## NaLaTiSnO₆ in P4/mmm, (2+2) SL
SevenNet-l3i5 (machine-learned potential) results
cell volume per atom: 12.8 Å^3/atom

## ordered W₀.₅Mo₀.₅S₂ in P-6m2
PET-OMAD-S+D3(BJ) (machine-learned potential) results
cell volume per atom: 16.4 Å^3/atom

## FeCo2 in P-6m2
r2SCAN results
cell volume per atom: 11.1 Å^3/atom

## CdZnS2 in P3m1
PBE+D3(BJ) results
cell volume per atom: 22.2 Å^3/atom

## TaInSe₂ in P-6m2
revPBE results
cell volume per atom: 25.2 Å^3/atom

## ordered Hf₂.₅Ti₂.₅Nb in Pm, (1+1) SL
PET-OMAD-S (machine-learned potential) results
remark: doubtful: it relaxed to a cell whose proportions differ from the given one's by over 8%
cell volume per atom: 18.9 Å^3/atom

## Ga₄PAsBiSb in Cm, (2+2) SL
LDA results
cell volume per atom: 25.3 Å^3/atom

## ordered Mg₀.₅Zn₀.₅O in P-4m2, (1+1) SL
rigid-ion Morse (force field) results
cell volume per atom: 11.9 Å^3/atom